Simulation summary

ThSi2-type YSi2 (I41/amd) / r²SCAN / magnetic moment per atom: 0.00 μB/atom
ZrZn2O4 (No. 29) / r²SCAN / magnetic moment per atom: 0.00 μB/atom
Ta2Ir5Si (Pmm2) / r²SCAN / magnetic moment per atom: 0.00 μB/atom
Zr3Ca5Ge6SiTeO28 (No. 6) / r²SCAN / magnetic moment per atom: 0.00 μB/atom
CsFeSiO4 (Pna21) / r²SCAN / magnetic moment per atom: 0.00 μB/atom
pyrochlore Lu2Ge2O7 (Fd-3m) / r²SCAN / magnetic moment per atom: 0.00 μB/atom
Os4UPa (No. 216) / r²SCAN / magnetic moment per atom: 0.41 μB/atom
V3As2Se3 (No. 1) / r2SCAN+rVV10 / magnetic moment per atom: 0.00 μB/atom
Bi2Ba3 (No. 167) / r2SCAN+rVV10 / magnetic moment per atom: 0.00 μB/atom
MnCoP2 (Pmc21) / r²SCAN / magnetic moment per atom: 0.00 μB/atom
vanadium monotelluride (No. 166) / r2SCAN+rVV10 / magnetic moment per atom: 0.00 μB/atom
Hf3Si5 (P-62m) / r²SCAN / magnetic moment per atom: 0.00 μB/atom
RbLiN2O6 (No. 7) / r²SCAN / magnetic moment per atom: 0.00 μB/atom
Nb2Sn4Hf2O13 (No. 4) / r²SCAN / magnetic moment per atom: 0.00 μB/atom
MoIrZnS4 (No. 44) / r²SCAN / magnetic moment per atom: 0.00 μB/atom
CaLa3Mg5 (P4/nmm) / r²SCAN (remark: the magnetic order is undecided) / magnetic moment per atom: 0.02 μB/atom
Mn9FeZnAl4B10 (Amm2) / r²SCAN / magnetic moment per atom: 0.00 μB/atom
Pd6Ni3Sb (No. 129) / r²SCAN (remark: the magnetic order is undecided) / magnetic moment per atom: 0.00 μB/atom
Ta5B2As (No. 140) / r²SCAN / magnetic moment per atom: 0.00 μB/atom
Ge2SiP4 (No. 10) / r2SCAN+rVV10 / magnetic moment per atom: 0.00 μB/atom
NbBe12 (Fm-3c) / r²SCAN / magnetic moment per atom: 0.00 μB/atom
Pd2CuRb2S4 (No. 69) / r2SCAN+rVV10 / magnetic moment per atom: 0.00 μB/atom
WNbS5 (No. 2) / r2SCAN+rVV10 / magnetic moment per atom: 0.00 μB/atom
Na3AlSiO7C (No. 11) / HSE06 / magnetic moment per atom: 0.00 μB/atom